Calculated properties

Within r2SCAN on HSE06 geometries, a Co_Ga center in GaN (charge 0, spin 2, about Cs symmetry, nucleus: N with 3 Ga at 1.94 to 1.95 Å and 1 Co at 1.96 Å, 1.96 Å from the atom with the most spin, mean of 3 alike) is found to have a quadrupole coupling eQVzz/h of ¹⁴N of -0.43 MHz and a net spin on the atom (in its Voronoi cell) of 0.208 electrons.
Within PBEsol, a rutile TiO₂ supercell (16 formula units) containing 1 oxygen vacancy and 2 Dy substituting for Ti (lowest arrangement found, stress-free, space group P1, the ideal rutile cell's axes a ≤ b, single domain at 0 K and fixed strain) (remark: the same calculation in r2SCAN+rVV10 missed its lab check; the rutile cell is partly reconstructed; the rutile cell can't hold a distortion that may lower it; the cell is polar, so this may be a frozen ferroelectric's response; undoped rutile TiO2 comes out much too soft) is found to have a lowest principal static permittivity of 34.9, a middle principal static permittivity of 78.9 and a highest principal static permittivity of 142.